Computed values

Si(100)(2×1) with two H atoms per dimer (one on each Si), etch step (*Si)2(*SiH)CF + HF(g) → (*Si)(*SiH)CHF + *SiF (HF breaking the C-Si back bond; C in place of the reacting Si atom), 1.18 nm² cell
functional: transition-state theory on HSE06-D3(BJ)//r2SCAN+rVV10 with a ωB97M-V cluster correction
remark: r2SCAN+rVV10 missed its lab check on barriers
log10 of the rate of crossing the barrier in s⁻¹ (from the gas at 1 Torr, per free site, 25 °C): -22.0
log10 of the rate of crossing the barrier in s⁻¹ (from the gas at 1 Torr, per free site, 250 °C): -11.3
log10 of the rate of crossing the barrier in s⁻¹ (from the gas at 1 Torr, per free site, 600 °C): -5.5
log10 of the rate constant of crossing the barrier in s⁻¹ (from the adsorbed state, 25 °C): -17.9
log10 of the rate constant of crossing the barrier in s⁻¹ (from the adsorbed state, 250 °C): -4.9
log10 of the rate constant of crossing the barrier in s⁻¹ (from the adsorbed state, 600 °C): 2.1